Calculated properties

We ran GGA-PBEsol on Cs3AuI2 (I4/mmm) (keeping the Rb3AuI2 lattice) (remark: without LO-TO splitting) and found that its maximum zone-center phonon frequency (no LO-TO splitting) is 96 1/cm.
We ran PET-OMAD-S (machine-learned potential) on Ca2Rh3P (R-3m) (remark: without LO-TO splitting) and found that its maximum zone-center phonon frequency (no LO-TO splitting) is 298 1/cm.